Sr3YMg4 (P4/mmm, tetragonal) | r2SCAN | plasma frequency: 3.44 eV | rms Fermi velocity ⟨v_F²⟩^(1/2): 4.35 ×10⁵ m/s | electrical resistivity times electron MFP: 19.5 ×10⁻¹⁶ Ω m² | smallest intraband plasma frequency: 2.86 eV | highest plasma frequency ω_p in any direction: 3.69 eV | product of resistivity and electron mean free path along the most favourable axis: 17.6 ×10⁻¹⁶ Ω m²
ScHf2TaCo8 (R3m, rhombohedral) | r2SCAN | plasma frequency: 2.82 eV | rms Fermi velocity ⟨v_F²⟩^(1/2): 2.86 ×10⁵ m/s | electrical resistivity times electron MFP: 19.4 ×10⁻¹⁶ Ω m² | smallest intraband plasma frequency: 2.65 eV | highest plasma frequency ω_p in any direction: 2.90 eV | product of resistivity and electron mean free path along the most favourable axis: 18.2 ×10⁻¹⁶ Ω m²
SrPt3Al2 (P6/mmm) | r2SCAN | plasma frequency: 5.70 eV | rms Fermi velocity ⟨v_F²⟩^(1/2): 9.79 ×10⁵ m/s | electrical resistivity times electron MFP: 16.1 ×10⁻¹⁶ Ω m² | smallest intraband plasma frequency: 3.36 eV | highest plasma frequency ω_p in any direction: 8.66 eV | product of resistivity and electron mean free path along the most favourable axis: 7.63 ×10⁻¹⁶ Ω m²
BaSc2As2 (I4/mmm, tetragonal) | r²SCAN+rVV10 | plasma frequency: 1.43 eV | rms Fermi velocity ⟨v_F²⟩^(1/2): 2.33 ×10⁵ m/s | electrical resistivity times electron MFP: 65.0 ×10⁻¹⁶ Ω m² | smallest intraband plasma frequency: 0.72 eV | highest plasma frequency ω_p in any direction: 1.67 eV | product of resistivity and electron mean free path along the most favourable axis: 48.1 ×10⁻¹⁶ Ω m²
La4NiAg3 (P4/mmm, tetragonal) | r2SCAN | plasma frequency: 4.38 eV | rms Fermi velocity ⟨v_F²⟩^(1/2): 4.67 ×10⁵ m/s | electrical resistivity times electron MFP: 12.8 ×10⁻¹⁶ Ω m² | smallest intraband plasma frequency: 4.12 eV | highest plasma frequency ω_p in any direction: 4.51 eV | product of resistivity and electron mean free path along the most favourable axis: 11.7 ×10⁻¹⁶ Ω m²
TiCoSi (P21/m, monoclinic) | r2SCAN | plasma frequency: 1.70 eV | rms Fermi velocity ⟨v_F²⟩^(1/2): 1.96 ×10⁵ m/s | electrical resistivity times electron MFP: 36.3 ×10⁻¹⁶ Ω m² | smallest intraband plasma frequency: 1.02 eV | highest plasma frequency ω_p in any direction: 2.53 eV | product of resistivity and electron mean free path along the most favourable axis: 17.7 ×10⁻¹⁶ Ω m²
BaPd2SnP (P4/nmm, tetragonal) | r2SCAN | plasma frequency: 4.50 eV | rms Fermi velocity ⟨v_F²⟩^(1/2): 5.57 ×10⁵ m/s | electrical resistivity times electron MFP: 14.1 ×10⁻¹⁶ Ω m² | smallest intraband plasma frequency: 3.47 eV | highest plasma frequency ω_p in any direction: 4.94 eV | product of resistivity and electron mean free path along the most favourable axis: 11.9 ×10⁻¹⁶ Ω m²
Hf4GeAs7 (Pm, monoclinic) | r2SCAN | plasma frequency: 2.61 eV | rms Fermi velocity ⟨v_F²⟩^(1/2): 5.24 ×10⁵ m/s | electrical resistivity times electron MFP: 40.4 ×10⁻¹⁶ Ω m² | smallest intraband plasma frequency: 0.99 eV | highest plasma frequency ω_p in any direction: 3.42 eV | product of resistivity and electron mean free path along the most favourable axis: 24.6 ×10⁻¹⁶ Ω m²